Computed values

Calculations on Sc<sub>2</sub>InN<sub>3</sub> (I4/mmm) ([001] axis strained uniaxially by -2.25%) with HSE yield a calculated bandgap of 1.66 eV.